r2SCAN run on TlY₂BiO₇ [P1̄, No. 2] finished: E_form = -2.27 eV per atom